DFT results

Calculations on tetragonal MnSn2 in I4/mcm ((110)-plane biaxial strain: +2.4%) with HSE yield a net magnetization of 1.3 μB/atom.
With HSE, we obtain for tetragonal La4Tl2O in I4/mmm an enthalpy of formation of -1.2 eV atom⁻¹.
Calculations on tetragonal LaCo6As2 in P4/mmm with PET-OMat-S (machine-learned potential) yield an enthalpy of formation of -0.3 eV atom⁻¹.
With r²SCAN, we obtain for trigonal HfWSi2C4 in P3m1 (ordered P3m1 structure with 30% unlike-atom pairs) a cell volume per atom of 12 Å^3/atom.
Calculations on InSeCl in P3m1 with WC (remark: doubtful) yield a harmonic average of the effective mass of holes over crystal directions of 0.462 m_0.
With HSE, we obtain for tetragonal Co4Pt5Cu in P4/mmm ((001)-plane biaxial strain: +1%) a net magnetization of 1.0 μB/atom.
Calculations on monoclinic Ag6Si2O7 in P2/c with r2SCAN0 (remark: doubtful: the cell may not be fully relaxed) yield a photon energy at which the absorption coefficient reaches 10 μm⁻¹ of 3.675 eV, a 589 nm reflectivity of 12.72 % and an imaginary part of the refractive index at 589 nm of 0.000.
With GGA-PBEsol, we obtain for tetragonal Ca2Ni2O5 in P4/mmm ((110)-plane biaxial strain: +1.2%) a density of states N(E) averaged over approximately EF ± 0.2 eV of 0.614 states/eV per atom, an E(ε) − E(0) of 2.606 meV atom⁻¹ and an average in-plane stress (tensile positive) of 3.216 GPa.
With MACE-MPA-0 (machine-learned potential), we obtain for Pd4Cd3Al in I4/mmm an elastic stiffness constant C44 of 60.51 GPa, a Poisson's ratio (Hill) of 0.364, an isotropic aggregate VP of 3.983 km s⁻¹, a polycrystalline shear wave velocity of 1.844 km s⁻¹ and a Debye temperature ΘD from the average sound velocity of 241.3 K.
With r2SCAN+D3(BJ), we obtain for C14H10Br4FeS9 in P-1 (at 4 GPa) (remark: without LO-TO splitting) a highest-frequency Γ mode without LO–TO splitting of 3164 1/cm.
Calculations on trigonal NaCaInF6 in P3 with GGA-PBEsol yield a cell volume per atom of 12 Å^3/atom.
Calculations on tetragonal SrCaZr2O6 in I-42m with GGA-PBEsol yield a conduction-band effective mass of 0.91 m_0.